Calculated properties

formula, system, functional, remark, result
gaseous MoCl3(OtBu), name: (tert-butoxo)trichloromolybdenum, binary-encounter-Bethe (BEB) theory on Hartree-Fock orbitals with an ωB97M-V threshold, not checked against measurements; Hartree-Fock's electronic state may differ from DFT's, maximum total electron-impact ionization cross section 23.8 Å²; electron impact energy at maximum σ_ion 78 eV
interstitially incorporated Ca in amorphous AlN, "in the 0 charge state, mean over the most stable site of each cell", r2SCAN+rVV10 on r2SCAN geometries, not checked against measurements; a learned potential made the glass, dissolution energy relative to bulk Ca 0.11 eV; solution energy relative to a free Ca atom -2.12 eV